Within PBEsol, monoclinic PtCuFe2B4 (space group Pm) is found to have a formation energy of -0.15 eV/atom.
Within RPBE, rhombohedral HfZnO3 (space group R3c) (remark: doubtful: it includes the strain energy of another functional's geometry) is found to have a formation energy of -2.48 eV/atom.
Within PBEsol, wurtzite BeTe (space group P63mc) is found to have a formation energy of -0.34 eV/atom.
orthorhombic TiSiO4 (space group Fmmm) was studied in PBE, where its formation energy equals -2.90 eV/atom.